When the band of the symmetric Al-C stretch of CH3 bonded to Al (one mode per cell) at the reacting site after the step Hf-O-H* + AlMe3 → Hf-O-AlMe2* + CH4 (earlier: HfCl4 binds at O-H and loses Cl as HCl, then H2O replaces the grafted group's Cl with OH, releasing HCl (three times)) on α-cristobalite SiO2(101) with 4.9 single silanols per nm² (1.6 nm² cell) is calculated with r2SCAN+rVV10 (remark: such values missed their lab check in r2SCAN+rVV10; the product may have lower forms), the harmonic frequency is 566 cm^-1 and the harmonic frequency ω of the deuterated analog (D for H) is 511 cm^-1. We ran PBEsol on the band of the rock of NH2 bonded to Si (mixed with the wag of NH2 bonded to Hf and Si; the higher in wavenumber of 2 such; one mode per cell) at the reacting site after the step N-H* + HfCl4 → N-HfCl3* + HCl on amorphous Si₃N₄ with 4.3 NH₂/nm² and 4.3 NH/nm² (cell area 1.2 nm²) (remark: such values missed their lab check in r2SCAN+rVV10; one small patch, and a learned potential made the glass; the product may have lower forms) and found that its harmonic frequency is 863 cm^-1. When a gain peak (mostly the symmetric N-H stretch of NH2 bonded to two Ru) in the infrared difference spectrum (after less before, reacting groups only, field normal to the surface, 20 cm-1 line width) of the step N2H4 → NH2* + NH2* (N2H4 dissociates at its N-N bond) on Ru(0001) with no preadsorbed species (cell area 1.0 nm²) is calculated with r2SCAN+rVV10 (remark: such values missed their lab check in r2SCAN+rVV10; the product may have lower forms), the harmonic frequency is 3405 cm^-1. We ran RPBE on P on Se's site next to Ta on W's site in 2H-WSe2 in P63/mmc (2H polytype, at the measured lattice, charge 0, Cs symmetry, local vibrational mode: the 2nd highest of 3) and found that its harmonic vibrational frequency is 351 cm^-1. When a pair made of a Hf-for-La substitution and the H interstitial in hexagonal lanthanum oxide in P-3m1, No. 164 (charge +2, C1 symmetry, local vibrational mode: the 2nd highest of 3 found about its light atoms, a bend or wag of H across its bond to O) is calculated with r2SCAN, the harmonic vibrational frequency is 1085 cm^-1 and the harmonic vibrational frequency of the deuterated defect (H → D) is 779 cm^-1. We ran PBEsol on the band of the Ge-Si stretch of SiH bonded to two Cl and Ge (one mode per cell) at the reacting site after the step SiHCl3(g) → SiHCl2* + Cl* (at two bonded surface atoms (bare Ge and bare Ge)) on otherwise H-covered Si(110) (1.3 nm² cell) (remark: the product may have lower forms) and found that its harmonic frequency is 321 cm^-1. When the band of the rock of NH2 bonded to Al and Hf (one mode per cell) at the reacting site after the step N-H* + HfCl4 → N-HfCl3* + HCl on AlN(10-10), with one NH2 on each top Al and one H on each top N (0.9 nm² cell) is calculated with r2SCAN+rVV10 (remark: noisy force constants; the product may have lower forms; less sure, as it couples to atoms that were held), the harmonic frequency is 588 cm^-1. We ran r2SCAN+rVV10 on the band of the bend of OH bonded to Ga (the higher in wavenumber of 2 such; one mode per cell) at the reacting site before the step O-H* + HfCl4 → O-HfCl3* + HCl on amorphous InGaZnO₄ slab bearing 6.9 OH per square nanometer of surface (cell area 1.2 nm²) (remark: such values missed their lab check in r2SCAN+rVV10; one small patch, and a learned potential made the glass) and found that its harmonic frequency is 987 cm^-1 and its harmonic frequency ω of the deuterated analog (D for H) is 732 cm^-1. We ran rev-vdW-DF2 on the band of the S-H stretch of weakly hydrogen-bonded SH2 bonded to Zn (the highest in wavenumber of 3 such; one mode per cell) at the reacting site before the step S-H* + SiMe3(NMe2) → S-SiMe3* + HNMe2 on zinc-blende ZnS(110), with one H2S for each top Zn, a third of them split into SH and H (1.2 nm² cell) and found that its harmonic frequency is 2323 cm^-1. We ran rev-vdW-DF2 on the band of the bend of OH bonded to two Al (the 3rd highest in wavenumber of 3 such; one mode per cell) at the reacting site before the step O-H* + Si(nPr)Cl3 → O-Si(nPr)Cl2* + HCl on (0001)-oriented α-Al₂O₃ with a hydroxylated surface (15.3 bridging OH sites/nm²) (cell area 1.4 nm²) (remark: such values missed their lab check in r2SCAN+rVV10; less sure, as it couples to atoms that were held) and found that its harmonic frequency is 747 cm^-1. We ran r2SCAN on a pair made of a N-for-P substitution and a S-for-P substitution in zinc-blende indium phosphide (charge +1, Cs symmetry, local vibrational mode: the 2nd highest of 3) and found that its harmonic vibrational frequency is 434 cm^-1, its vibrational wavenumber in the harmonic approximation using a cell with 64 sites and a single k point is 434 cm^-1 and its harmonic vibrational frequency with the defect's ¹⁴N replaced by ¹⁵N is 421 cm^-1. When a pair made of a B-for-Ga substitution and a Sc-for-Ga substitution in wurtzite gallium nitride in P6₃mc, No. 186 (charge 0, Cs symmetry, local vibrational mode: the highest of 6) is calculated with PBEsol at r2SCAN's lattice, the harmonic vibrational frequency is 781 cm^-1.